Calculated properties

Si dangling bond with three O back-bonds plus an added Cl atom near the interface between SiO2 and Si(001), model 2, 2.6 Å into the a-SiO2 from interface 1 | HSE06 hybrid DFT (remark: one site in one model; the site was built around H, so may be tight; a lower structure may be missing; not checked against measurements) | reaction energy ΔE for passivation with a reservoir of Cl2 molecules (Fermi level in the middle of the silicon band gap, negative when exothermic): -3.18 eV | defect passivation energy with HCl as the reactant and 1/2 H2 as the byproduct (Fermi energy at the center of the silicon bandgap, negative if exothermic): -2.20 eV